Simulation summary

According to HSE06, an interstitial carbon atom in beta-Si3N4 (net magnetization 1 μB (q = -1), 0 μB (q = -2), metastable geometry for q = -2) (remark: one vibration describes it poorly; from an extrapolated curve; such barriers missed their lab check, and real ones can be far lower) has a classical capture barrier from the configuration-coordinate curves (hole capture at charge -2) of 1.57 eV.
According to PBE0-D3(BJ)//ωB97X-D3(BJ), the CF3CH2 + I channel of gas-phase CF3CH2I dissociation (parent molecule: 1,1,1-trifluoro-2-iodoethane) (remark: not checked against measurements) has a bond dissociation energy at 0 K of 2.28 eV.